Simulation summary

Within LC-ωPBE-D3(BJ)/SMD//B3LYP-D4, the SiF₃-Si(SiH₃)₂GeH₃ SiGe cluster model with its Si-Si bond oxidized by HO₂⁻ in aqueous solution (microsolvated by 3 additional H2O, c(etchant) = 1 mol/L, oxidation in multiple steps) (remark: this method missed its lab check) is found to have a G_rel of the reactant complex (RC) at 25 °C, with the infinitely separated reactants set to zero of 18.7 kJ mol⁻¹, a free energy of the adduct intermediate relative to the isolated reactants at 25 °C of -52.0 kJ mol⁻¹, a TS2 free energy relative to the sum of the isolated reactants (Si-O forms as Si-Si and O-O break with H transfer, T = 25 °C) of 5.5 kJ mol⁻¹ and a relative Gibbs energy of the post-reaction complex (25 °C, separated reactants as zero) of -567.1 kJ mol⁻¹.
Within DFT-r2SCAN, a pair made of an interstitial Li atom and C replacing O (Liᵢ–C_O) in monoclinic HfO₂ (P2₁/c, monoclinic) (q = +1, 4-fold coordinated O site, host O–Hf bond lengths 2.14–2.25 Å) is found to have a Bader atomic charge at a single Hf site (distance to defect centre: 3.7 Å) of 2.64 e, a Bader atomic charge at a single O site (distance to defect centre: 3.9 Å) of -1.34 e, a Bader atomic charge at a single Hf site (distance to defect centre: 3.9 Å) of 2.64 e and a Bader atomic charge at a single O site (distance to defect centre: 5.6 Å) of -1.33 e.
Within r2SCAN ΔSCF on r2SCAN+rVV10 geometries, an N atom (in C12H31MoN4; bonded to H, 2 C and Mo; donating an H bond to O) of reacted Mo(NtBu)2(NMe2)2 (turned into C12H31MoN4 (with H from the slab, on O)) on a-Al₂O₃ with OH coverage of 7.2 nm⁻² (surface concentration Γ = 0.45 nm⁻²) (remark: not checked against measurements; one small patch, and a learned potential made the glass; the surface is metastable, as it has a lower form; other products may be lower) is found to have a N 1s chemical shift of binding energy relative to N bonded to 2 C and Mo in free-molecule Mo(NtBu)2(NMe2)2 of 1.98 eV, an initial-state part of the N 1s shift (relative to N bonded to 2 C and Mo in gaseous Mo(NtBu)2(NMe2)2) of 2.11 eV and a final-state (screening) part of the N 1s shift (relative to N bonded to 2 C and Mo in gaseous Mo(NtBu)2(NMe2)2) of -0.13 eV.
Ga on Zr's site next to Nb on Zr's site in monoclinic ZrO2 (P21/c) (charge +1, spin 1/2, about C1 symmetry, nucleus: O with 3 Zr at 2.04 to 2.20 Å, 2.73 Å from the atom with the most spin) was studied in DFT-HSE06 (remark: a lower, rearranged state exists), where its smallest-magnitude principal value of the ¹⁷O hyperfine tensor equals -1.35 MHz, its ¹⁷O HFC principal value A_ii (second largest in magnitude) equals -1.74 MHz, its ¹⁷O principal hyperfine coupling constant (largest in magnitude) equals -27.0 MHz and its core-polarisation term of the isotropic ¹⁷O HFCC equals 7.09 MHz.